Simulation summary

The reaction N-H* + HfCl4 → N-HfCl3* + HCl on amorphous Si3N4 with 4.3 NH2 and 4.3 NH per nm² (1.16 nm² cell, gas at 10 Pa) was studied in transition-state theory on rev-vdW-DF2//r2SCAN+rVV10 (remark: this method missed its lab check on sticking probabilities; its edge-sharing tetrahedra may be unusually reactive; one patch of a glass that a learned potential made; the slab has a lower form), where its Arrhenius activation energy for reaction from the adsorbed state (250 °C) equals 0.65 eV, its log10 of the surface reaction rate constant relative to the adsorbed state, k in s⁻¹, T = 250 °C equals 5.8, its common logarithm of the rate coefficient for the reverse process (per second) at 250 °C equals 12.4 and its decadic logarithm of the reaction probability per incident molecule at 250 °C equals 0.0.